First-principles data

Ag8Au2Sn2Bi3Sb (space group Fmm2) / PET-MAD-S 1.6 (machine-learned potential) (remark: doubtful: the cell and its end members may not have kept one structure) / excess enthalpy over a mechanical mixture of P-4m2 Ag₄AuSnSb₂ and P-4m2 Ag₄AuSnBi₂: 1.312 meV atom⁻¹
Ag₄AuSnBiSb (space group I2₁2₁2₁, No. 24) / PET-MAD-S 1.6 (machine-learned potential) (remark: doubtful: the cell and its end members may not have kept one structure) / excess enthalpy over a mechanical mixture of P-4m2 Ag₄AuSnSb₂ and P-4m2 Ag₄AuSnBi₂: 3.118 meV atom⁻¹